First-principles data

alpha-quartz SiO2, As incorporated on the Si sublattice paired with B incorporated on the Si sublattice, charge +1, spin 1/2, about C1 symmetry, nucleus: O with 2 Si at 1.61 to 1.63 Å, 4.72 Å from the atom with the most spin
functional: PBEsol on HSE06 geometries
remark: HSE06, which gave the structure, may spread the hole too far
¹⁷O isotropic hyperfine coupling constant: -5.13 MHz
b(¹⁷O) in A∥ = a + 2b: -3.09 MHz
¹⁷O quadrupole coupling constant: -5.23 MHz
integrated spin magnetization in the atom's Voronoi volume: 0.019 electrons